Simulation summary

orthorhombic YAlGeO5 (Pbam)
functional: r2SCAN
largest principal effective mass of holes: 18.46 mₑ
energy separation to the next band at the valence band maximum: 0.03 eV
minimum interband spacing to the next-higher band over near-edge electron states: 0.46 eV
closest approach in energy of the top valence band to the next lower band around the VBM: 0.00 eV
energy of the lowest opposite-spin conduction state above the conduction band minimum: 0.00 eV
splitting between the spin-up and spin-down valence band maxima: 0.00 eV

cubic RaBa (Fd-3m)
functional: PBEsol
ωln: 4.3 meV
λ⟨ω²⟩: 8 meV²

trigonal PtGe2O6 (P-31m), temperature: 300, grain: 20
functional: r2SCAN
highest principal lattice thermal conductivity (LTC) at 300 K from an r2SCAN phonon BTE calculation: 51.27 W m⁻¹ K⁻¹
lowest directional κL at 300 K (r2SCAN, phonon BTE): 48.78 W m⁻¹ K⁻¹
κL anisotropy (max/min) at 300 K from the r²SCAN phonon BTE: 1.05
average lattice thermal conductivity κL at 300 K without isotope scattering (Boltzmann transport equation, r2SCAN): 51.29 W m⁻¹ K⁻¹
mean fractional phonon linewidth at T = 300 K from r²SCAN Boltzmann transport calculations: 0.6 %
phonon mean-free-path at a normalised accumulated thermal conductivity of 0.5 at 300 K (Peierls–Boltzmann equation, r²SCAN): 145.6 nm

tetragonal Cs4RbVO4 (I4_1/a)
functional: r²SCAN+rVV10
volume per atom: 48.1 Å³ per atom

delafossite CuScO2 (R-3m), temperature: 300
functional: r2SCAN
highest principal lattice thermal conductivity (LTC) at 300 K from an r2SCAN phonon BTE calculation: 28.63 W m⁻¹ K⁻¹
average lattice thermal conductivity κL at 300 K without isotope scattering (Boltzmann transport equation, r2SCAN): 22.67 W m⁻¹ K⁻¹
4ph scattering rate Γ_4ph normalised by the total rate for heat-carrying modes at 300 K (BTE with r2SCAN force constants): 19 %
phonon mean-free-path at a normalised accumulated thermal conductivity of 0.5 at 300 K (Peierls–Boltzmann equation, r²SCAN): 69.5 nm

rhombohedral NaTlBi2Se4 (R-3m)
functional: r²SCAN, of the electrons alone
refractive index (RI): 3.416
birefringence Δn: 0.685

NaTl2NbTe4 (I-42m)
functional: r²SCAN with spin-orbit coupling
CBM k-linear spin-splitting strength (r2SCAN+SOC): 0.81 eV Å
r2SCAN k-linear spin-splitting coefficient at the VBM: 0.40 eV Å
valley splitting energy at the top of the valence band with the r2SCAN meta-GGA: 0.000 meV

cubic Th3Cd2C (P4_132)
functional: PBEsol, from the Fermi surface
average unscreened plasma frequency: 1.60 eV

rhombohedral ScNb2B4C (R-3m)
functional: r2SCAN
E_form: -0.84 eV per atom

triclinic CuC4N3 (P1)
functional: r2SCAN
high-frequency dielectric constant ε∞: 3.99

monoclinic NaAlSeS (Cc)
functional: r²SCAN+rVV10
calculated minimum direct band gap: 3.75 eV

hexagonal Pa3Pt2Cd4 (P-62m)
functional: r2SCAN
volume per atom: 22.7 Å³ per atom

rhombohedral Rb3Cu3As2 (R-3m)
functional: r²SCAN+rVV10
ρ: 4.70 g/cm^3
energy relative to competing phases: 0 meV per atom
E_coh: 2.98 eV per atom

rhombohedral Li5Ir2AlSi2 (R3m)
functional: r2SCAN
ρ: 6.25 g/cm^3
energy relative to competing phases: 8 meV per atom
E_coh: 4.04 eV per atom
DOS(EF): 0.15 per eV per atom

quartz-type BAsO4
functional: PBEsol
magnetization M: 0.00 Bohr magnetons per atom

BiOF (R-3m)
functional: r2SCAN
E_form: -1.91 eV per atom